tetragonal ZrSnO₄(100) surface (I-4m2, tetragonal) (film 5.9 angstroms in thickness) was studied in DFT-PBEsol, where its E_vac − E_VBM equals 6.39 eV.
Within rVV10, a neutral Te-on-Hg antisite (4-fold site) in Hg2TeBr3 (P21/c) (24-atom cell, from the pure elements) is found to have a formation energy E_f of 1.06 eV.
cubic PdSnS(001) surface (P2₁3, cubic) (film 6.1 angstroms in thickness) was studied in DFT-PBEsol, where its E_vac − E_VBM equals 4.60 eV.
Within HISS, orthorhombic Gd₂Pd₄Si₃Ge (Amm2, orthorhombic) is found to have a density of states within about 0.4 eV of the Fermi energy of 0.348 states/eV per atom, a DOS spin polarization near EF of -5.88 %, a largest single-site spin moment (m_max) of 7.116 Bohr magnetons and a mixing energy relative to GdPd₂Si₂ and GdPd₂Ge₂ in the I4/mmm structure of -1.299 meV atom⁻¹.
trigonal Cr₂PdTe₆ (P-31m, trigonal) was studied in rVV10, where its density of states within about 0.2 eV of the Fermi energy equals 0.447 states/eV per atom, its DOS spin polarization near EF equals 27.81 %, its isotropic shear modulus μ (Hill approximation) equals 15.91 GPa, its Young's modulus (Voigt–Reuss–Hill average) equals 42.24 GPa, its C11 equals 75.95 GPa and its C12 equals 32.48 GPa.
monoclinic Ni₂Co₄PdPt (Pm, monoclinic) was studied in PET-OMat-S (machine-learned potential), where its mixing energy relative to NiCo₂Pd and NiCo₂Pt in the P3m1 structure equals -1.657 meV atom⁻¹.
Within r2SCAN+rVV10, a neutral Fe vacancy in CaFe2Si2 (I4/mmm) (25-atom cell, from the pure elements) (remark: doubtful: it includes the strain energy of another functional's geometry) is found to have a formation energy E_f of 1.84 eV.
trigonal TaMoN₂(11-20) surface (P-3m1, trigonal) (film 8.6 angstroms in thickness) was studied in DFT-PBEsol, where its surface energy σ equals 2.71 J m-2.
Within PET-OMat-S (machine-learned potential), tetragonal TiWCu (P4/nmm, tetragonal) is found to have a volume per atom of 14.8 Å³/atom.
Within GAM, monoclinic La₆PAs₅(010) surface (C2/m, monoclinic) (film 19.4 angstroms in thickness) (remark: doubtful: it includes the strain energy of another functional's geometry) is found to have a surface energy σ of 0.91 J m-2.
Within r2SCAN+SOC, a neutral Ta-on-W antisite in TaWRu6 (P4/mmm) (32-atom cell, from the pure elements) is found to have a formation energy E_f of -0.76 eV.
Within DFT (LDA), tetragonal BaAl₂Ge₂(100) surface (I4/mmm, tetragonal) (film 8.5 angstroms in thickness) is found to have a work function of 4.16 eV.